DFT results

With PET-MAD-S 1.6 (machine-learned potential), we obtain for Mg4Ag5PdSn2 [Cm] a bulk modulus K of 73 GPa. With MACE-MPA-0 (machine-learned potential), we obtain for In5AlAs2Sb4 [P3m1] a bulk modulus K of 45 GPa. With GGA-PBEsol, we obtain for Nb6TeSe [Pm-3] an isotropic aggregate V_P of 5.700 km s⁻¹, a shear sound speed (polycrystalline) of 3.092 km s⁻¹ and a Debye temperature (elastic) of 398.0 K. With optB88-vdW, we obtain for MoTeS4 [P2/m] (+3% biaxial strain in the (100) plane, other dimensions held) a density of states within about 0.2 eV of the Fermi energy of 0.316 states/eV per atom, a spin polarisation of the electronic states near the Fermi level of 58.12 % and a maximum local spin moment of 1.711 μB. Calculations on ordered Mg₀.₇₅Zn₀.₂₅O [Cmmm, orthorhombic] with MACE-MPA-0 (machine-learned potential) yield an enthalpy of formation of -2.49 eV per atom. Calculations on CaCdHf₂O₆ [Imm2, orthorhombic] with MACE-MPA-0 (machine-learned potential) yield a bulk modulus K of 169 GPa. Calculations on K3NaZn2Se4 [Cm] with PET-MAD-S 1.6 (machine-learned potential) yield a bulk modulus K of 24 GPa. With GGA-PBEsol, we obtain for MgGdSc2Pt2 [C2/m] a lattice parameter a of 8.101 Å, a unit cell dimension b of 4.686 Å, a unit-cell edge length c of 6.326 Å, a density of 9.149 g/cc, a mean nearest-neighbour distance of 2.819 Å and a mean Gd–neighbor distance (14 nearest neighbors) of 3.243 Å.